- lithium strontium orthosilicate (#121): HSE06 calculated smallest valence-to-conduction band separation at the same k-point 7.40 eV